First-principles data

Formula & System & Method & Remark & Result \\
\hline
gaseous SbCl2(SMe)⁺ & doublet, cation of: dichloro(methanethiolato)antimony & ωB97X-D3(BJ) & - & Hirshfeld charge on Sb 0.63 e; Hirshfeld charge on each Cl atom -0.06 e; Hirshfeld charge on the methanethiolato ligand 0.49 e; Hirshfeld atomic spin population of antimony 0.01; lowest integrated spin density on a single Cl atom (Hirshfeld partitioning) 0.00; maximum Hirshfeld spin population on a single Cl atom 0.03 \\
gaseous SbHCl2⁻ & doublet, anion of: dichlorohydridoantimony & ωB97X-D3(BJ) & - & Hirshfeld charge on Sb 0.07 e; Hirshfeld charge on H -0.08 e; Hirshfeld charge on each Cl atom -0.49 e; Hirshfeld atomic spin population of antimony 0.87; Hirshfeld atomic spin population of hydrogen 0.02; spin population (Hirshfeld) of each chlorine atom 0.06 \\
gaseous SbClBr2 & name: dibromochloroantimony & ωB97X-D3(BJ) & - & Hirshfeld charge on Sb 0.44 e; Hirshfeld charge on Cl -0.17 e; Hirshfeld charge on each Br atom -0.14 e \\
gaseous SbH2(SiMe3)⁻ & doublet, anion of: dihydrido(trimethylsilyl)antimony & ωB97X-D3(BJ) & the ion is at best metastable & Hirshfeld charge on Sb -0.35 e; charge from Hirshfeld population analysis on each terminal H bound to the central Sb -0.16 e; Hirshfeld charge on the trimethylsilyl ligand -0.32 e; Hirshfeld atomic spin population of antimony 0.50; Hirshfeld spin density on each terminal H of the central Sb atom 0.19; Hirshfeld spin population on the trimethylsilyl ligand 0.11 \\
gaseous SbH⁺ & doublet, cation of: antimony monohydride & ωB97X-D3(BJ) & - & Hirshfeld charge on Sb 0.98 e; Hirshfeld charge on H 0.02 e; Hirshfeld atomic spin population of antimony 0.98; Hirshfeld atomic spin population of hydrogen 0.02 \\
gaseous Sb(SH)⁻ & doublet, anion of: (sulfanyl)antimony & ωB97X-D3(BJ) & - & Hirshfeld charge on Sb -0.66 e; Hirshfeld charge q(SH) -0.34 e; Hirshfeld atomic spin population of antimony 0.91; Hirshfeld spin population on the sulfanyl ligand 0.10 \\
gaseous SbH2(NCO) & name: dihydrido(isocyanato)antimony & ωB97X-D3(BJ) & - & Hirshfeld charge on Sb 0.39 e; Hirshfeld charge on each H atom -0.05 e; Hirshfeld charge on the isocyanato ligand -0.29 e \\
gaseous SbBr2⁻ & triplet, anion of: antimony dibromide & ωB97X-D3(BJ) & a ground state's spin is unsure & Hirshfeld charge on Sb -0.01 e; Hirshfeld charge on each Br atom -0.50 e; Hirshfeld atomic spin population of antimony 1.78; spin population (Hirshfeld) of each bromine atom 0.11 \\
gaseous SbFCl2⁻ & doublet, anion of: dichlorofluoroantimony & ωB97X-D3(BJ) & - & Hirshfeld charge on Sb 0.23 e; Hirshfeld charge on F -0.30 e; Hirshfeld charge on each Cl atom -0.47 e; Hirshfeld atomic spin population of antimony 0.84; Hirshfeld atomic spin population of fluorine 0.05; spin population (Hirshfeld) of each chlorine atom 0.05 \\
gaseous SbF5 & name: antimony pentafluoride & ωB97X-D3(BJ) & - & Hirshfeld charge on Sb 0.97 e; min. signed Hirshfeld charge on one F atom -0.20 e; most positive fluorine Hirshfeld atomic charge -0.18 e \\
gaseous SbBr2(NH2)⁻ & doublet, anion of: amidodibromoantimony & ωB97X-D3(BJ) & - & Hirshfeld charge on Sb 0.15 e; Hirshfeld charge on each Br atom -0.47 e; Hirshfeld charge on the NH2 ligand -0.20 e; Hirshfeld atomic spin population of antimony 0.80; spin population (Hirshfeld) of each bromine atom 0.04; net spin population on the amido moiety in the Hirshfeld scheme 0.11 \\
gaseous SbCl5⁻ & doublet, anion of: antimony pentachloride & ωB97X-D3(BJ) & - & Hirshfeld charge on Sb 0.43 e; min. signed Hirshfeld charge on one Cl atom -0.31 e; most positive chlorine Hirshfeld atomic charge -0.20 e; Hirshfeld atomic spin population of antimony 0.30; lowest integrated spin density on a single Cl atom (Hirshfeld partitioning) 0.02; maximum Hirshfeld spin population on a single Cl atom 0.17 \\
gaseous SbCl2Br⁺ & doublet, cation of: bromodichloroantimony & ωB97X-D3(BJ) & - & Hirshfeld charge on Sb 0.72 e; Hirshfeld charge on each Cl atom 0.06 e; Hirshfeld charge on Br 0.16 e; Hirshfeld atomic spin population of antimony 0.43; spin population (Hirshfeld) of each chlorine atom 0.16; Hirshfeld atomic spin population of bromine 0.24 \\
gaseous SbOCl2⁻ & singlet, anion of: dichlorooxoantimony & ωB97X-D3(BJ) & - & Hirshfeld charge on Sb 0.30 e; Hirshfeld charge on O -0.57 e; Hirshfeld charge on each Cl atom -0.37 e \\
gaseous SbCl3(NH3)⁻ & doublet, in loosely held pieces, anion of: amminetrichloroantimony & ωB97X-D3(BJ) & - & Hirshfeld charge on Sb 0.22 e; min. signed Hirshfeld charge on one Cl atom -0.45 e; most positive chlorine Hirshfeld atomic charge -0.25 e; Hirshfeld atomic spin population of antimony 0.81; lowest integrated spin density on a single Cl atom (Hirshfeld partitioning) 0.05; maximum Hirshfeld spin population on a single Cl atom 0.06 \\
gaseous Sb(OMe)⁺ & doublet, cation of: methoxoantimony & ωB97X-D3(BJ) & - & Hirshfeld charge on Sb 0.94 e; sum of Hirshfeld atomic charges over the OCH3 ligand 0.06 e; Hirshfeld atomic spin population of antimony 0.92; integrated spin density on the MeO moiety (Hirshfeld partitioning) 0.08 \\
gaseous SbBr3⁺ & doublet, cation of: antimony tribromide & ωB97X-D3(BJ) & - & Hirshfeld charge on Sb 0.63 e; Hirshfeld charge on each Br atom 0.12 e; Hirshfeld atomic spin population of antimony 0.41; spin population (Hirshfeld) of each bromine atom 0.20 \\
gaseous SbPhCl2⁺ & doublet, cation of: dichloro(phenyl)antimony & ωB97X-D3(BJ) & - & Hirshfeld charge on Sb 0.69 e; Hirshfeld charge on the phenyl ligand 0.32 e; Hirshfeld charge on each Cl atom 0.00 e; Hirshfeld atomic spin population of antimony 0.46; Hirshfeld spin population on the phenyl ligand 0.30; spin population (Hirshfeld) of each chlorine atom 0.12 \\
gaseous SbF⁺ & doublet, cation of: antimony monofluoride & ωB97X-D3(BJ) & - & Hirshfeld charge on Sb 1.13 e; Hirshfeld charge on F -0.13 e; Hirshfeld atomic spin population of antimony 0.94; Hirshfeld atomic spin population of fluorine 0.06 \\
gaseous SbH3⁺ & doublet, cation of: antimony trihydride & ωB97X-D3(BJ) & - & Hirshfeld charge on Sb 0.79 e; Hirshfeld charge on each H atom 0.07 e; Hirshfeld atomic spin population of antimony 0.84; spin population (Hirshfeld) of each hydrogen atom 0.05 \\
gaseous Sb(CF3)Cl2⁻ & doublet, anion of: dichloro(trifluoromethyl)antimony & ωB97X-D3(BJ) & - & Hirshfeld charge on Sb 0.15 e; net charge on the trifluoromethyl ligand from Hirshfeld population analysis -0.29 e; Hirshfeld charge on each Cl atom -0.43 e; Hirshfeld atomic spin population of antimony 0.81; net spin population on the trifluoromethyl moiety from Hirshfeld partitioning 0.04; spin population (Hirshfeld) of each chlorine atom 0.07 \\
gaseous SbCl2(NMe2)⁺ & doublet, cation of: dichloro(dimethylamido)antimony & ωB97X-D3(BJ) & - & Hirshfeld charge on Sb 0.66 e; Hirshfeld charge on each Cl atom -0.07 e; Hirshfeld charge on the NMe2 ligand 0.48 e; Hirshfeld atomic spin population of antimony 0.01; spin population (Hirshfeld) of each chlorine atom 0.02; integrated spin density on the dimethylamido moiety (Hirshfeld partitioning) 0.96 \\
gaseous Sb(iPr)Cl2 & name: dichloro(isopropyl)antimony & ωB97X-D3(BJ) & - & Hirshfeld charge on Sb 0.41 e; net Hirshfeld charge on the isopropyl fragment -0.04 e; Hirshfeld charge on each Cl atom -0.19 e \\
gaseous Sb(NMe2)2 & name: bis(dimethylamido)antimony & ωB97X-D3(BJ) & - & Hirshfeld charge on Sb 0.26 e; Hirshfeld charge on each NMe2 ligand -0.13 e; Hirshfeld atomic spin population of antimony 0.76; integrated Hirshfeld spin density on each dimethylamido ligand 0.12 \\